Formula  Space group  Method  Remark  Result  measured
Fe6O7F5  No. 5  r2SCAN+U  -  phonon cut-off frequency ν_max 740 cm-1; highest longitudinal-optic mode frequency at the Brillouin zone centre 738 cm-1; average phonon frequency 340 cm-1; Debye temperature from the mean lattice vibrational frequency 652 K; largest phonon band gap 0 cm-1; energy of zero-point lattice vibrations 63.2 meV atom⁻¹  -
CaO  -  r²SCAN  -  phonon cut-off frequency ν_max 566 cm-1; highest longitudinal-optic mode frequency at the Brillouin zone centre 566 cm-1; average phonon frequency 295 cm-1; Debye temperature from the mean lattice vibrational frequency 566 K; largest phonon band gap 0 cm-1; energy of zero-point lattice vibrations 54.8 meV atom⁻¹  zone-centre LO phonon 577 cm⁻¹, Debye temperature 674.4 K (rock salt, single crystal, 298 K, from elastic constants, Hill average from single-crystal constants)
Ge3N4  I-43d  r²SCAN  -  phonon cut-off frequency ν_max 884 cm-1; highest longitudinal-optic mode frequency at the Brillouin zone centre 884 cm-1; average phonon frequency 476 cm-1; Debye temperature from the mean lattice vibrational frequency 913 K; largest phonon band gap 232 cm-1; energy of zero-point lattice vibrations 88.5 meV atom⁻¹  -
AlIrBr6  No. 5  r2SCAN+rVV10  -  phonon cut-off frequency ν_max 333 cm-1; highest longitudinal-optic mode frequency at the Brillouin zone centre 333 cm-1; average phonon frequency 157 cm-1; Debye temperature from the mean lattice vibrational frequency 301 K; largest phonon band gap 69 cm-1; energy of zero-point lattice vibrations 29.2 meV atom⁻¹  -
Mn2AlSi  No. 139  r²SCAN  -  phonon cut-off frequency ν_max 376 cm-1; average phonon frequency 246 cm-1; Debye temperature from the mean lattice vibrational frequency 471 K; largest phonon band gap 0 cm-1; energy of zero-point lattice vibrations 45.7 meV atom⁻¹; isochoric specific heat capacity (298 K) 0.534 kJ/(kg K)  -
Y2NiRuO6  P21/c  r2SCAN+U  -  phonon cut-off frequency ν_max 687 cm-1; highest longitudinal-optic mode frequency at the Brillouin zone centre 687 cm-1; average phonon frequency 339 cm-1; Debye temperature from the mean lattice vibrational frequency 650 K; largest phonon band gap 9 cm-1; energy of zero-point lattice vibrations 63.0 meV atom⁻¹  -
Ge3Te2Se  P3m1  r2SCAN+rVV10  -  phonon cut-off frequency ν_max 193 cm-1; average phonon frequency 110 cm-1; Debye temperature from the mean lattice vibrational frequency 211 K; largest phonon band gap 0 cm-1; energy of zero-point lattice vibrations 20.4 meV atom⁻¹; isochoric specific heat capacity (298 K) 0.264 kJ/(kg K)  -
LiClO4·3H2O  No. 186  r2SCAN+rVV10  -  phonon cut-off frequency ν_max 3753 cm-1; highest longitudinal-optic mode frequency at the Brillouin zone centre 3753 cm-1; average phonon frequency 946 cm-1; Debye temperature from the mean lattice vibrational frequency 1814 K; largest phonon band gap 1950 cm-1; energy of zero-point lattice vibrations 175.8 meV atom⁻¹  -
CuAlCr4Te8  F-43m  r2SCAN+rVV10  may be too low, without LO-TO splitting  phonon cut-off frequency ν_max 306 cm-1  -
Sc4Ge2O  I4/mmm  r²SCAN  -  phonon cut-off frequency ν_max 582 cm-1; average phonon frequency 210 cm-1; Debye temperature from the mean lattice vibrational frequency 403 K; largest phonon band gap 113 cm-1; energy of zero-point lattice vibrations 39.0 meV atom⁻¹; isochoric specific heat capacity (298 K) 0.461 kJ/(kg K)  -
Ca2Sb  No. 139  r2SCAN+rVV10  may be too low, without LO-TO splitting  phonon cut-off frequency ν_max 250 cm-1  -
orthorhombic SrCuO2  -  r²SCAN  -  phonon cut-off frequency ν_max 629 cm-1; highest longitudinal-optic mode frequency at the Brillouin zone centre 628 cm-1; average phonon frequency 279 cm-1; Debye temperature from the mean lattice vibrational frequency 536 K; largest phonon band gap 0 cm-1; energy of zero-point lattice vibrations 52.0 meV atom⁻¹  -
Ni2AlO4  No. 74  r2SCAN+U  has imaginary modes; may be too low, without LO-TO splitting  phonon cut-off frequency ν_max 709 cm-1  -
SrTeO4  No. 60  r²SCAN  -  phonon cut-off frequency ν_max 792 cm-1; highest longitudinal-optic mode frequency at the Brillouin zone centre 792 cm-1; average phonon frequency 362 cm-1; Debye temperature from the mean lattice vibrational frequency 695 K; largest phonon band gap 43 cm-1; energy of zero-point lattice vibrations 67.4 meV atom⁻¹  -
NiTi3V2(PO4)6  No. 146  r2SCAN+U  -  phonon cut-off frequency ν_max 1291 cm-1; highest longitudinal-optic mode frequency at the Brillouin zone centre 1291 cm-1; average phonon frequency 497 cm-1; Debye temperature from the mean lattice vibrational frequency 952 K; largest phonon band gap 214 cm-1; energy of zero-point lattice vibrations 92.3 meV atom⁻¹  -
Ag2CdSnS4  Pm  r2SCAN+rVV10  may be too low, without LO-TO splitting  phonon cut-off frequency ν_max 370 cm-1  -